{"compound": "CaMnAl2O6", "space_group": "P21/c, No. 14", "method": "r²SCAN+U", "formation energy per atom [eV per atom]": -2.97}
{"compound": "Er(OH)Se", "space_group": "Pnma, No. 62", "method": "r²SCAN+rVV10", "formation energy per atom [eV per atom]": -2.24}